formula & system & method & remark & result \\
\hline
the gas-phase dissociative electron attachment e⁻ + SnCl3I → SnCl3⁻ + I & - & ωB97M-V//ωB97X-D3(BJ) & not checked against measurements & thermochemical threshold at 0 K -1.75 eV \\
bare Cu(111) & methoxo(methyl)bis(methylcyclopentadienyl)hafnium adsorbed on a full inhibitor layer of butylphosphonic acid (bound by BuPO3H2 → PC4H10O3* + ½ H2; 5.4 per nm²), less one molecule per cell,, 1.48 nm² cell, gas at 10 Pa & transition-state theory on rev-vdW-DF2//r2SCAN+rVV10 & not checked against measurements; the reference layer relaxed to a lower form; with estimated vibrations & log10 of the equilibrium fractional coverage of the molecular (non-dissociated) precursor state at 250 °C, ignoring its reactions -10.7 \\
w-AlN:(Hf,C) with Hf substituting 4.17% of cations and C substituting 4.17% of anions & fully relaxed, one Al46Hf2C2N46 SQS, lowest unconstrained polarization switching pathway found for 48 f.u. & r2SCAN+rVV10 & - & volume per cation at the transition state 21.49 Å³; saddle-point c/a ratio 1.585; computed electronic band gap (at the transition state) 3.89 eV \\
5-layer stack of BN in Ab Ca Ac Ba Ab stacking & stacking order: bottom → top, anions: uppercase & rev-vdW-DF2 & not checked against measurements & V_2 − V_1 (mean electrostatic potential at each layer's atoms, layers numbered from the bottom) -105.1 mV; V_3 − V_2 (mean electrostatic potential at each layer's atoms, layers numbered from the bottom) -5.2 mV; V_4 − V_3 (mean electrostatic potential at each layer's atoms, layers numbered from the bottom) -138.0 mV; V_5 − V_4 (mean electrostatic potential at each layer's atoms, layers numbered from the bottom) -30.8 mV \\